r2SCAN predicts that zincblende SiGe has an alloy formation energy referenced to the Fd$\bar{3}$m phases of germanium and silicon of 22.64 meV atom⁻¹.